First-principles data

With optB88-vdW on rev-vdW-DF2 geometries, we obtain for an ordered monolayer of the amine C10H6F17N (R-NH2 → RNH2*, R = 1H,1H,2H,2H-perfluorodecyl) on bare Rh(111) substrate (molecules packed at 3.22 per nm², 2 to a cell) (remark: this kind of calculation missed its lab check; such changes were mostly too negative; noisy by about 0.05 eV) a change in work function on coating of -1.06 eV.

Calculations on an ordered monolayer of the thiol C11H25NS (R-SH → RS* + H*, R = 11-aminoundecyl, H* on a surface anion) on bare rutile SnO2(110) (2.33 molecules per nm², 1 per cell) with rev-vdW-DF2 (remark: this kind of calculation missed its lab check; sensitive to the slab's thickness; such changes were mostly too negative) yield a change in work function on coating (the step in the vacuum level, with no band bending) of -1.83 eV.

With rev-vdW-DF2, we obtain for an ordered monolayer of the alkyne C20H38 (R-C≡CH → RCC* + ½ H2, R = octadecyl) on bare (110)-oriented RuAl surface (molecules packed at 3.19 per nm², 2 to a cell) (remark: this kind of calculation missed its lab check; r2SCAN+rVV10's magnetism here may be an artefact; such changes were mostly too negative) a change in work function on coating of -1.12 eV.

With r2SCAN+rVV10 on rev-vdW-DF2 geometries, we obtain for an ordered monolayer of the carboxylic acid C3H6O2 (R-COOH → RCOO* + ½ H2, R = ethyl) on bare Au(111) substrate (molecules packed at 4.58 per nm², 1 to a cell) (remark: this kind of calculation missed its lab check; such changes were mostly too negative; without the herringbone reconstruction) a change in work function on coating of -0.76 eV.

With BEEF-vdW on rev-vdW-DF2 geometries, we obtain for an ordered monolayer of the alcohol C10H5F17O (R-OH → RO* + ½ H2, R = 1H,1H,2H,2H-perfluorodecyl) on bare Mo(110) (2.38 molecules per nm², 1 per cell) (remark: this kind of calculation missed its lab check; such changes were mostly too negative) a change in work function on coating of -0.57 eV.

Calculations on an ordered monolayer of the phosphonic acid C11H26NO3P (R-PO(OH)2 → RPO3H* + ½ H2, R = 11-aminoundecyl) on bare Ni(111) substrate (molecules packed at 3.85 per nm², 1 to a cell) with rev-vdW-DF2 (remark: this kind of calculation missed its lab check; such changes were mostly too negative) yield a change in work function on coating of -1.76 eV.

Calculations on an ordered monolayer of the alcohol C12H26O (R-OH → RO* + ½ H2, R = dodecyl) on bare Ag(111) substrate (molecules packed at 4.63 per nm², 1 to a cell) with optB88-vdW on rev-vdW-DF2 geometries (remark: this kind of calculation missed its lab check; such changes were mostly too negative; noisy by about 0.05 eV) yield a change in work function on coating of -0.86 eV.

Calculations on an ordered monolayer of the silanetriol C10H7F17O3Si (O-H* + R-Si(OH)3 → O-Si(OH)2R* + H2O, R = 1H,1H,2H,2H-perfluorodecyl) on Si(111), with one OH on each top Si atom (molecules packed at 2.61 per nm², 1 to a cell) with BEEF-vdW on rev-vdW-DF2 geometries (remark: this kind of calculation missed its lab check; such changes were mostly too negative; the silanes aren't cross-linked) yield a change in work function on coating (the step in the vacuum level, with no band bending) of 0.38 eV.

With rev-vdW-DF2, we obtain for an ordered monolayer of the phosphonic acid C10H6F17O3P (R-PO(OH)2 → RPO3H* + H*, R = 1H,1H,2H,2H-perfluorodecyl, H* on a surface anion) on bare tetragonal SrTiO3(001), TiO2-ended (molecules packed at 1.65 per nm², 1 to a cell) (remark: this kind of calculation missed its lab check; such changes were mostly too negative) a change in work function on coating (the step in the vacuum level, with no band bending) of -0.60 eV.

Calculations on an ordered monolayer of the thiol C11H24OS (R-SH → RS* + H*, R = 11-hydroxyundecyl, H* on a surface anion) on bare (10-10)-oriented AlN surface (molecules packed at 3.24 per nm², 1 to a cell) with r2SCAN+rVV10 on rev-vdW-DF2 geometries (remark: this kind of calculation missed its lab check; such changes were mostly too negative) yield a change in work function on coating (the step in the vacuum level, with no band bending) of -1.70 eV.

With optB88-vdW on rev-vdW-DF2 geometries, we obtain for an ordered monolayer of the phosphonic acid C2H7O3P (R-PO(OH)2 → RPO3H* + ½ H2, R = ethyl) on bare Al(111) substrate (molecules packed at 4.84 per nm², 1 to a cell) (remark: this kind of calculation missed its lab check; such changes were mostly too negative; noisy by about 0.05 eV; a thicker slab binds a little more weakly) a change in work function on coating of -2.09 eV.

Calculations on an ordered monolayer of the phosphonic acid C2H7O3P (R-PO(OH)2 → RPO3H* + H*, R = ethyl, H* on a surface anion) on adsorbate-free wurtzite-structure ZnO(10-10) (molecules packed at 2.98 per nm², 1 to a cell) with r2SCAN+rVV10 on rev-vdW-DF2 geometries (remark: this kind of calculation missed its lab check; such changes were mostly too negative) yield a change in work function on coating (the step in the vacuum level, with no band bending) of -0.50 eV.